| formula | symmetry | case | theory | remark | result |
|---|---|---|---|---|---|
| CH2CHCH2/CoSi(100), Co/Si-terminated surface | - | 1.17 nm² cell | rev-vdW-DF2 | not checked against measurements; lies above a mixture of thinner and denser layers in rev-vdW-DF2 | mean formation energy per adsorbate at 6.0 per nm², against CH4(g) and H2(g) 2.83 eV |
| fluorite CaF2 | - | C interstitial (C_{i}) | HSE06 hybrid DFT | the guest may have taken a host atom's site | distance between C and its nearest neighbor F in the +4 charge state 1.29 Å |
| unfunctionalized TiN(100) | - | ordered monolayer of the thiol C2H6S (R-SH → RS* + ½ H2, R = ethyl), 4.48 molecules per nm², 2 per cell | BEEF-vdW on rev-vdW-DF2 geometries | this kind of calculation missed its lab check; such changes were mostly too negative | coating-induced work function change 1.05 eV |
| cyclo[CH(O)CHCHCHCH]* + O* → cyclo[CCH(O)CHCHCH]* + OH* on Ru(10-15) | - | - | rev-vdW-DF2 | - | C-H separation at the saddle point for the dissociating bond 1.38 Å; d(H–O) at the transition state for the incipient bond 1.32 Å; imaginary frequency of the transition state (magnitude, rigid slab) 1441 cm-1; net Bader charge of the adsorbate at the transition state -1.65 e; ZPE(TS) − ZPE(reactant state) -0.18 eV |
| Zr2Si | I4/mcm | Si self-interstitial (Si_{i}) | PBEsol + transition-state theory with r2SCAN vibrations | the same calculation in r2SCAN missed its lab check on diffusion in compounds; a lower path may exist | log10 of the basal-plane defect diffusion coefficient in cm²/s at 300 °C -14.0 |
| perovskite SrTiO3:Zr (1 Zr_Ti per 4 f.u.) | - | (001) film at +3% biaxial strain, space group P1, pseudocubic axes a ≤ b, single domain at 0 K and fixed strain | r2SCAN+rVV10 with PBEsol's Born charges and ε∞ | this method missed its lab check; for one orientation of the dopants; the cell is polar, so this may be a frozen ferroelectric's response; its symmetry isn't settled; r2SCAN+rVV10 missed a lab check of how strain shifts anatase's soft mode; omits the quantum motion that keeps real SrTiO3 non-polar | induced out-of-plane polarisation at a field of 1 MV/cm, in the softer sense 11.07 μC/cm²; energy stored per unit volume at a through-thickness field of 1 MV/cm of the softer polarity 3.31 J/cm³ |
| adsorbed CH2CHCCH2 on Rh(211) | - | - | rev-vdW-DF2 | - | q_Bader(ads) -0.34 e; adsorption-induced work function change at a coverage of one adsorbate per 1.07 nm² -0.42 eV; ω_max of the adsorbate (harmonic) 3010 cm-1 |
| isolated Zr⁰–Nb⁰ atom pair | - | lowest electronic state found | scalar-relativistic r2SCAN | - | E_HOMO at R = 0.7 Å -4.16 eV; E_HOMO at R = 0.8 Å -4.46 eV; E_HOMO at R = 0.9 Å -5.04 eV; E_HOMO at R = 1 Å -5.64 eV; E_HOMO at R = 1.1 Å -4.85 eV; E_HOMO at R = 1.2 Å -4.74 eV |
| wurtzite AlN | P63mc | interstitial N, charge 0, spin 1/2, about Cs symmetry, nucleus: Al with 4 N at 1.83 to 1.88 Å, 1.83 Å from the atom with the most spin | r2SCAN on HSE06 geometries | the isotropic part lacks core polarization | ²⁷Al Fermi contact coupling A_iso -24.4 MHz; ²⁷Al anisotropic hyperfine constant b (A∥ = a + 2b) 0.57 MHz |
| otherwise clean GaAs(110) surface | - | reaction PH2* → PH* + H* (decomposition of an adsorbed fragment; the group's H moves to a surface As atom that is three or more bonds from its site, and its P atom bonds to a surface Ga atom that is two bonds from its site) at two bonded surface atoms (Ga-PH2 and As-H), 1.35 nm² cell | transition-state theory on ωB97M-V//r2SCAN+rVV10 | r2SCAN+rVV10 missed its lab check on barriers | log₁₀ of the first-order rate constant for barrier crossing at 400 °C, in s⁻¹ -4.5; log₁₀ of the first-order rate constant for barrier crossing at 550 °C, in s⁻¹ -1.5; log₁₀ of the first-order rate constant for barrier crossing at 700 °C, in s⁻¹ 0.6 |
| a-HfO2-coated a-InGa3Zn2O8 | - | Hf atom (bonded to 7 O at 2.06 to 2.30 Å; 5.7 Å into the amorphous HfO2 from the interface) in a stack | PBEsol ΔSCF on HSE06 geometries | atoms' shifts narrowly missed their lab check; one small model of the interface; the frozen core made Hf's shifts 21% too large in test molecules | Hf 4f BE shift (reference: mean peak position inside the amorphous HfO2 film) 0.14 eV; initial-state shift ΔEB of the Hf 4f level relative to its mean in the interior of the amorphous HfO2 0.18 eV; Hf 4f final-state shift vs. the mean BE inside the a-HfO2 layer -0.04 eV |
| bare C54-TiSi2(001) | - | full inhibitor layer of acetylacetone (enol) (bound by Hacac → C5H7O2* + H*), 1.57 nm² cell, 2.6 molecules per nm² | r2SCAN+rVV10 | this method missed its lab check on layers' densities and losses; the slab has a lower form | average reaction energy per molecule -2.88 eV; adsorption reaction energy of the weakest-bound molecule in the layer (negative = exothermic) -2.86 eV |
| bare W(110) | - | C atom (in C6H13S; bonded to 2 H, C and S) of reacted HexSH (split into C6H13S (on W) and H (on W)), coverage 0.88 per nm² | PBEsol ΔSCF on r2SCAN+rVV10 geometries | its lab check passed, but had no case like this; other products may be lower | C 1s binding energy (referenced to the Fermi level, calibrated to one measured line) 284.92 eV |
| adsorbed Ru monomer on Si(100)-(2×1) with one F at each end of every surface dimer | - | including any reaction with the surface | HSE06+D3(BJ)//r2SCAN+rVV10 | the same calculation in r2SCAN+rVV10 missed its lab check; an atom lies within the surface; it reacts with the surface, and a lower structure may well be missing | binding energy relative to the free atom (positive = bound) 4.37 eV |
| interstitial Cl in amorphous Ga-Zn oxide (Ga:Zn = 2:1) | - | charge -1, as a chloride ion, with Cl bonded to Ga at 2.36 Å | r2SCAN meta-GGA | a learned potential made the glass | highest harmonic wavenumber of the defect with the host atoms frozen 234 cm-1; net Bader charge of that chlorine atom -0.69 e |
| cleavage of the Si–N bond of the silicon nitride cluster model Si(NH2)2F-NHSiH3 by HF in aqueous solution | - | no further explicit waters, etchant at 1 mol/L, associative path | r2SCAN-D4/SMD//B3LYP-D4 | this method missed its lab check; the change with temperature is unreliable; probably overstates the barrier, as another protonated group would leave first; ωB97M-V's Si-N barriers are far below those from measured etch rates | log10(k_Eyring/s⁻¹) per bond at 80 °C with 1 mol/L etchant -5.7 |
| beta-Si3N4 | - | Al incorporated on the Si sublattice (Al_{Si}), charge 0, spin 1/2, about Cs symmetry, nucleus: Si with 4 N at 1.73 to 1.74 Å, 4.25 Å from the atom with the most spin, mean of 2 alike | HSE06 hybrid DFT | the isotropic part lacks core polarization | weakest principal silicon-29 hyperfine coupling 1.11 MHz; ²⁹Si A-tensor principal component of second-largest magnitude 1.55 MHz; largest-magnitude principal value of the ²⁹Si hyperfine tensor 1.64 MHz |
| sulfur at the coincidence-lattice interface of copper (111) with the (0001) face of β-phase Si3N4 | - | one solute atom per 0.50 nm², matched at 9:1 surface cells, rotated by 0°, Si3N4 strained by -0.3% and -0.3% | r2SCAN meta-GGA | not checked against measurements; an idealized interface, with no sites tried inside the Si3N4; the conductor would break within itself first; the fracture surfaces are metastable | E_seg^FS, solute from a bulk substitutional site in Cu to the Cu fracture surface (negative = binding) -2.69 eV |
| gas-phase reaction Ca(dmp)2 → Ca(dmp) + dmp | - | dmp: 3-dimethylaminopropyl | r2SCAN-D4//PBE0-D3(BJ) | not checked against measurements | bond dissociation enthalpy (BDE) at 298 K 249.5 kJ/mol |
| rutile phase of TiO2 | - | (110) film clamped to the lattice of MoO2, space group Imma, the ideal rutile cell's axes a ≤ b, single domain at 0 K and fixed strain | r2SCAN+rVV10 with its own Born charges and ε∞ | this method missed its lab check; undoped rutile TiO2 comes out much too soft | static dielectric tensor component εaa 50.9; static permittivity in the b direction 50.9; static permittivity parallel to the c axis 83.0 |
| GeH(GeH3)2-SiH3 + H2O2 reaction in water (Ge–Si bond oxidation, cluster model of SiGe) | - | 3 further explicit waters, etchant at 1 mol/L, multistep oxidation | ωB97M-V/SMD//B3LYP-D4 | this method missed its lab check; the change with temperature is unreliable; ωB97M-V's barriers for Ge and SiGe are far above those from measured etch rates | ΔG‡(80 °C, largest rise from reactants or any earlier minimum) 143.0 kJ/mol; log10(k_Eyring/s⁻¹) per bond at 80 °C with 1 mol/L etchant -8.3 |
| gaseous Co(C2H4)2⁻ | - | triplet, anion of: bis(ethylene)cobalt | r2SCAN-D4//ωB97X-D3(BJ) | the singlet is spin-contaminated, so the true gap is probably about twice this | singlet energy relative to the triplet (without ZPE) 0.20 eV |
| gas-phase reaction [AlMe2F]2 → 2 AlMe2F | - | - | a collision-limit estimate on ωB97M(2)//PBE0-D3(BJ) | not checked against measurements | log10 of the upper limit to the high-pressure-limit rate constant (s⁻¹) at 200 °C 0.9; log10 of the upper limit to the high-pressure-limit rate constant (s⁻¹) at 300 °C 4.3; log10 of the upper limit to the high-pressure-limit rate constant (s⁻¹) at 400 °C 6.7 |
| AlMe2Cl adsorbed on amorphous SiO2 with 4.1 F per nm² | - | coverage 0.69 per nm², reacted: split into AlCH3Cl (on O) and CH3 (on Si), 1 Al-C bond opened | HSE06-D3//r2SCAN+rVV10 | not checked against measurements; one small patch, and a learned potential made the glass; counts from the monomer, though the vapour can be largely dimers; the surface is metastable, as it has a lower form; other products may be lower | reactive adsorption energy from the gas (negative if exothermic) -2.11 eV |